DFT results

ZrNiGe (10-10) surface in No. 186, film 7.1 angstroms in thickness
functional: r²SCAN
density of states within about 0.2 eV of the Fermi level: 0.708 states/eV per atom

HfNb6Mo2 in No. 12
functional: GGA-PBEsol
density of states within about 0.2 eV of the Fermi level: 1.110 states/eV per atom

Sc4InBiN2 in P-6m2, (11-20) surface, 4.9 Å film
functional: r²SCAN
density of states within about 0.2 eV of the Fermi level: 0.842 states/eV per atom

AuBi, slab cut parallel to the (110) plane, ca. 10 Å thick, outermost gold exchanged for silver
functional: GGA-PBEsol
density of states within about 0.2 eV of the Fermi level: 0.590 states/eV per atom

Ti5Ge (010) surface in No. 65, film 6.4 angstroms in thickness
functional: r²SCAN
density of states within about 0.2 eV of the Fermi level: 1.939 states/eV per atom

ZrCu2Zn in No. 225
functional: GGA-PBEsol
density of states within about 0.2 eV of the Fermi level: 0.327 states/eV per atom
mean Fermi velocity: 5.608 10⁵ m/s

OsOCl2 in Immm, sheet, 3 layers
functional: r²SCAN+D3(BJ)
density of states within about 0.2 eV of the Fermi level: 0.216 states/eV per atom

Ca4Pd2N in I4/mmm, (100) surface, 4.7 Å film
functional: HSE
density of states within about 0.2 eV of the Fermi level: 0.400 states/eV per atom

NbSi (001) surface in No. 198, film 10.0 angstroms in thickness
functional: HSE
density of states within about 0.2 eV of the Fermi level: 0.392 states/eV per atom

Ti2CoPd (110) surface in No. 123, film 9.9 angstroms in thickness
functional: r²SCAN
remark: doubtful
density of states within about 0.2 eV of the Fermi level: 0.874 states/eV per atom
spin polarisation near the Fermi level: -1.13 %
largest spin moment on one atom: 1.425 μB

Zr2TiSnTe8 in No. 10, freestanding sheet, 1-layer
functional: HISS
density of states within about 0.2 eV of the Fermi level: 0.185 states/eV per atom

Ti4FeZn (101) surface in No. 123, film 11.3 angstroms in thickness
functional: optB86b-vdW
density of states within about 0.2 eV of the Fermi level: 0.906 states/eV per atom

IrCoGa2 in No. 123
functional: r²SCAN
density of states within about 0.2 eV of the Fermi level: 0.285 states/eV per atom
mean Fermi velocity: 6.061 10⁵ m/s
spin polarisation near the Fermi level: 23.24 %
largest spin moment on one atom: 0.823 μB

SrCaAg in C2/m, (110) surface, 16.1 Å film
functional: GGA-PBEsol
density of states within about 0.2 eV of the Fermi level: 0.725 states/eV per atom

Pt4AuSn in P21/m, (001) surface, 13.8 Å film
functional: GGA-PBEsol
density of states within about 0.2 eV of the Fermi level: 0.749 states/eV per atom

Pt4Ag5 (110) surface in No. 139, film 12.0 angstroms in thickness
functional: TM
density of states within about 0.2 eV of the Fermi level: 0.656 states/eV per atom